First-principles data

Q: What does r²SCAN+rVV10 give for SrAc2S4 (I-42d)?
A: The m* of holes parallel to the (001) plane is 1.1 m_e and the m*h,∥c is 1.1 m_e.

Q: What does r²SCAN+rVV10 give for C5H13NO (P21/c)?
A: The effective mass of holes at 17° to the c-axis is 5.3 m_e, the m* of holes at 17° from the normal to (100) is 11 m_e and the effective mass of holes in the b direction is 47 m_e.

Task: estimate the r²SCAN+rVV10 result for ordered Rb1.5Li0.5S (Ibam).
Answer: m*h,∥c 1.3 m_e, m*h,a 5.0 m_e and effective mass of holes in the b direction 13 m_e

Q: What does r²SCAN+U give for Fe2OF3 (Cmcm)?
A: The m*h,∥c is 3.1 m_e.

Task: estimate the r²SCAN+rVV10 result for BiInSn2S5 (Cmc21).
Answer: m*h,∥c 0.70 m_e, m*h,a 0.80 m_e and effective mass of holes in the b direction 2.5 m_e

Task: estimate the r²SCAN+rVV10 result for C6H10Br4FeN2 (P21/m).
Answer: effective mass of holes in the b direction 8.8 m_e

Q: What does r²SCAN+rVV10 give for C20H16Cl2O4 (P-1)?
A: The mh* (10° from a) is 9.6 m_e and the effective mass of holes at 11° to the ac-plane normal is 22 m_e.

Task: estimate the r2SCAN meta-GGA result for TlRu(SO4)2 (R-3).
Answer: m* of holes parallel to the (001) plane 10 m_e

Q: What does r²SCAN+rVV10 give for Tl2CdCl4 (Pbam)?
A: The m*h,a is 1.0 m_e, the m*h,∥c is 1.1 m_e and the effective mass of holes in the b direction is 11 m_e.

Task: estimate the r2SCAN meta-GGA result for OsSbTe (P21/c).
Answer: mh* (2° from a) 0.93 m_e, effective mass of holes in the b direction 1.5 m_e and effective mass of holes at 2° to the ab-plane normal 2.1 m_e

Q: What does r²SCAN+U+rVV10 give for Rb3VCl7 (P4/mbm)?
A: The m* of holes parallel to the (001) plane is 6.1 m_e and the m*h,∥c is 10 m_e.

Task: estimate the r2SCAN meta-GGA result for Rb2Pd3HfS6 (Fmmm).
Answer: m*h,a 1.3 m_e and m*h,∥c 1.7 m_e